First-principles data

Formula	Space group	Method	Result
mercury(II) metavanadate (HgV2O6)	Pbcn	r²SCAN	theoretical smallest valence-to-conduction band separation at the same k-point 2.38 eV
BeCN2	P63cm	r²SCAN	K_0 201 GPa
OsIr2O6	P42/mnm	PBEsol	G-modulus 108 GPa; E 288 GPa
Ba5SrAuScHf2Ti2O18	I-4m2	r²SCAN	K_0 165 GPa
YZrNi2Si2	P-6m2	r²SCAN	cell volume per atom 16 Å^3/atom
Fe5Te2I8	Cm	r2SCAN+U+rVV10	density ρ 5.17 g/cm^3; formation energy ΔE_cp relative to the most competing phases 112 meV atom⁻¹
Ta2TiN2	R-3m	r²SCAN	G-modulus 126 GPa; E 332 GPa
Mo2TaC2	R-3m	r²SCAN	ΔE_f -0.3 eV atom⁻¹